amorphous gallium zinc oxide with an atomic Ga:Zn ratio of 1:1, Ga atom (bonded to 4 O; 3.21 Å from the defect) at interstitial H (charge -1; as H on metal; nearest metals Zn at 1.6 Å, Zn at 1.7 Å, Ga at 3.2 Å, Ga at 3.2 Å and Ga at 3.5 Å)
functional: HSE06 on r2SCAN geometries
remark: such values missed their lab check; a learned potential made the glass; usually not the lowest form at this charge; includes a lasting rearrangement of the glass
⁷¹Ga quadrupole coupling constant (C_Q): 14.3 MHz

amorphous indium gallium oxide with an atomic In:Ga ratio of 1:5, Ga atom (bonded to 4 O; to 5 O without the defect; 2.27 Å from the defect) at an O vacancy (charge +2; the missing O was bonded to 3 Ga; nearest metals Ga at 1.8 Å, Ga at 2.0 Å, Ga at 2.3 Å, Ga at 2.5 Å and Ga at 3.2 Å)
functional: HSE06 on r2SCAN geometries
remark: such values missed their lab check; a learned potential made the glass; includes a lasting rearrangement of the glass
⁷¹Ga quadrupole coupling constant (C_Q): 12.9 MHz